Simulation summary

rutile TiO2 with 2 Zn for Ti and 4 Ta for Ti in 12 formula units, lowest arrangement found, stress-free, space group Cmmm, the ideal rutile cell's axes a ≤ b | LDA (remark: the same calculation in PBEsol on the r2SCAN+rVV10 structure missed its lab check) | ε_∞ along a: 6.50 | ε_∞ along b: 6.50 | ε_∞ (E ∥ c): 6.96
Fe at the Cu/TiN coincidence phase boundary with (111) planes facing each other and Ti-terminated TiN, one solute atom per 0.66 nm², matched at 4:3 surface cells, rotated by 30°, TiN strained by -2.4% and -2.4% | r²SCAN (remark: this method missed its lab check; an idealized interface, with no sites tried inside the TiN; the conductor would break within itself first) | Rice-Wang strengthening energy per solute atom (positive = strengthening, negative = embrittling), solute remaining on the TiN surface: 0.56 eV | ΔW_sep (solute on the TiN fracture surface): 0.14 J m-2
Ge diffusion along the Σ11 (113)[1-10] symmetric tilt grain boundary in fcc Rh | RPBE (remark: the same calculation in r2SCAN missed its lab check) | E(substitutional Ge) − E(most stable Ge state there): 0.00 eV | relative energy of the substitutional Ge–vacancy pair on Rh sites, referenced to the most stable Ge state there: 1.21 eV | ΔE of the Ge interstitial or interstitialcy vs. the most stable Ge configuration there: 1.97 eV
amorphous In-Zn oxide (In:Zn = 2:1), Zn atom (bonded to 4 O at 1.89 to 2.00 Å), defect-free, quenched sample 7 | r²SCAN (remark: such values missed their lab check; a learned potential made the glass) | ⁶⁷Zn quadrupolar coupling constant C_Q: 21.2 MHz | EFG asymmetry parameter η: 0.76
an O vacancy near the interface of orthorhombic Hf0.5Zr0.5O2(100) on amorphous SiO2, 0.3 Å into the orthorhombic Hf0.5Zr0.5O2 from interface 2, total charge 0, reaction: the O vacancy + H2 → 2 H on its cations | HISS (remark: one path at one site in one model; an end point may not be fully relaxed; not checked against measurements) | ΔE_IS vs. neutral site + H2(g): 0.02 eV | ΔE_TS vs. neutral site + H2(g): 0.87 eV | final-state energy relative to the isolated neutral site and gas-phase H2: -0.75 eV
SiHCl3 adsorbed on Si-terminated CoSi2(111) precovered with 16.1 Si per nm², 1.12 nm² cell | RPBE//rev-vdW-DF2 (remark: the same calculation in rev-vdW-DF2 missed its lab check on clean surfaces) | ΔE_ads (negative for stable adsorption): 0.21 eV | ΔΔE_ads vs. clean surface (positive = weaker binding): -0.01 eV
interstitial H near the β-Ga2O3(-201)/a-Al2O3 interface, 4.2 Å into the amorphous Al2O3 from interface 2, bonded to 1 O at charge +1, bonded to 2 Al at charge -1 | r²SCAN (remark: one site in one model; shallow levels aren't counted) | stable charge across the gap of β-Ga2O3: 1 e
O vacancy near the interface of nitrided SiO2 on 4H-SiC(11-20), 5.3 Å into the amorphous SiO2 from interface 1, at a site bonded to 2 Si | HSE (remark: one site in one model) | integrated spin density in charge state +1: 1 μB | nearest Si–Si spacing across the vacancy for q = +1: 4.08 Å | highest Hirshfeld atomic spin density, on Si, q = +1: 0.71 μB